According to r²SCAN, ZrPdB (Pmmm) has a net magnetic moment μ of 0.00 μB/atom.

According to r²SCAN, BCN (P2/m) has a volume per atom of 5.8 A^3/atom.